Computed values

| Compound | Case | Functional | Remark | Result |
|---|---|---|---|---|
| β-Ga2O3 | N(O) defect, 3-fold O site (2 tetrahedral Ga neighbors), q = -1, without phonon–carrier scattering, n_def = 1e20 cm⁻³, cell with b < c < a | HSE06 (partly with r2SCAN force constants) + T-matrix and Boltzmann transport | the same calculation in r2SCAN missed its lab check on dopants that give free carriers; the defect's scattering is probably a little low | lattice thermal conductivity κ_lat in the [100] direction at 300 K 12.0 W m-1 K-1; lattice thermal conductivity along the b axis at 300 K 19.2 W m-1 K-1; lattice thermal conductivity κL along c* at 300 K 16.0 W m-1 K-1 |
| amorphous phase of In-Ga-Zn-O with 3:1:2 cation stoichiometry | In atom (bonded to 5 O at 2.01 to 2.22 Å), defect-free, melt-quenched sample 2 | r2SCAN meta-GGA | such values missed their lab check, which had only other elements; a learned potential made the glass | ¹¹⁵In quadrupolar coupling constant C_Q -262 MHz; electric field gradient asymmetry parameter 0.20 |
| freestanding (100)-oriented HfO2 thin film 6 cation layers thick, cut from the ferroelectric orthorhombic Pca2_1 phase | polar axis along c, 2 HF adsorbed on each surface per 25 Å² cell | r2SCAN+rVV10 | not checked against measurements | layer-resolved ECoN averaged over both slab faces, cation layer 1 from the surface 6.8; layer-resolved ECoN averaged over both slab faces, cation layer 2 from the surface 6.8; layer-resolved ECoN averaged over both slab faces, cation layer 3 from the surface 6.8 |
| AlSb | O(i) defect | HSE06 hybrid DFT | - | minimum O–Al interatomic distance in charge state 0 1.71 angstrom; minimum O–Al interatomic distance in charge state -2 1.85 angstrom |
| amorphous phase of In-Ga-Zn-O with 2:1:2 cation stoichiometry | Zn atom (bonded to 4 O; 3.17 Å from the defect) at an O vacancy (charge +2; the missing O was bonded to 2 In, 1 Ga and 1 Zn; nearest metals Zn at 2.0 Å, Ga at 2.4 Å, In at 2.4 Å, In at 2.4 Å and Zn at 3.2 Å) | HSE06 on r2SCAN geometries | such values missed their lab check; a learned potential made the glass; includes a lasting rearrangement of the glass | C_Q (e²qQ/h) of ⁶⁷Zn 28.4 MHz |
| SrF2(111) | reaction Sr(Me2amd)2* → Sr vacancy + Sr(Me2amd)2(g) (Me2amd = N,N'-dimethylacetamidinate) at a top Sr atom (originally bonded to 7 F), 1.29 nm² surface cell | HSE06-D3(BJ)//r2SCAN+rVV10 | not checked against measurements | etch product desorption energy 5.06 eV |
| reaction PhMe* → cyclo[C(CH2)CHCHCHCHCH]* + H* on Mo(110) | - | harmonic transition-state theory on optB88-vdW//rev-vdW-DF2 | the same calculation in rev-vdW-DF2 missed its lab check on barriers | log10 k_fwd (s⁻¹) at 200 °C 10.9; log10 k_fwd (s⁻¹) at 300 °C 11.3; log10 k_fwd (s⁻¹) at 400 °C 11.5; log10(k_rev/s⁻¹) at 300 °C, per site at unit coverages 4.8; log10 of the reactive sticking coefficient at 300 °C 0.0 |
| gas-phase dissociative attachment (e + BH2(PH3) → PH3 + BH2⁻) | - | B2GP-PLYP-D3(BJ)//ωB97X-D3(BJ) | not checked against measurements; a ground state's spin is unsure | thermochemical onset at 0 K 1.33 eV |
| low-cristobalite SiO2(101) with 4.9 single silanol groups per square nanometre | reaction O-ZrCl3* + H2O + H2O → O-ZrCl2(OH)* + HCl + H2O (co-reactant's ligand exchange; following O-H* + ZrCl4 → O-ZrCl3* + HCl; the grafted Zr is bonded to one O and one OH of the surface), 1.63 nm² surface cell | r2SCAN+rVV10 | not checked against measurements | energy of co-adsorbing both molecules ahead of reaction (negative when bound) -1.90 eV; net reaction energy including product desorption, from separated reactants to separated products 0.27 eV; E_rxn with the gaseous product still adsorbed, relative to the separated reactants -0.74 eV; energy required to desorb both gaseous products 1.01 eV |
| Σ29 (520)[001] symmetric tilt grain boundary in fcc Ir | - | r2SCAN meta-GGA | this method missed its lab check | excess energy of the grain boundary per unit area 1.908 J/m2; Vxs/A 0.42 angstrom |
| aqueous conversion of [Bi(NH3)3(H2O)3]³⁺ (roughly octahedral, singlet) to [Bi(NH3)3(H2O)2]³⁺ (square pyramidal, singlet) | balanced with H2O(l) | ωB97M-V/SMD//B3LYP-D4 with no outer waters | not checked against measurements | standard ΔG at 25 °C 3.3 kJ/mol |
| reaction CH2CCH* + O* → CHCCH* + OH* on the Ru(10-11) surface | - | harmonic transition-state theory on rev-vdW-DF2 | this method missed its lab check on barriers | log10 of the forward reaction rate per site in s⁻¹ at unit coverages and 200 °C -1.3; log10 of the forward reaction rate per site in s⁻¹ at unit coverages and 300 °C 1.3; log10 of the forward reaction rate per site in s⁻¹ at unit coverages and 400 °C 3.1; log10(k_rev/s⁻¹) at 300 °C, per site at unit coverages 2.2 |